Calculated properties

SiH4 adsorbed on Mo(110) precovered with 10.7 Si per nm² (1.12 nm² cell) was studied in optB88-vdW//rev-vdW-DF2 (remark: the same calculation in rev-vdW-DF2 missed its lab check on clean surfaces; an adsorbed state may be short-lived; it may split as it lands; it binds differently on the clean surface), where its change in adsorption energy from the clean surface (positive if weaker) equals 1.96 eV.

Within optB88-vdW//rev-vdW-DF2, COOH adsorbed on Ru(0001) precovered with 1.3 (Cp) per nm² (1.59 nm² cell) (remark: the same calculation in rev-vdW-DF2 missed its lab check on clean surfaces; the clean surface's cell may differ in width) is found to have a change in adsorption energy from the clean surface (positive if weaker) of -0.13 eV.